Simulation summary

We ran DFT-HSE06 on CaIn2GeO6 (space group R3) (R3 chemical order, 80% hetero-pairs) (remark: doubtful: it includes the strain energy of another functional's geometry) and found that its energy difference ΔE with respect to the R-3 arrangement having 40% dissimilar-atom pairs is -17.56 meV per atom.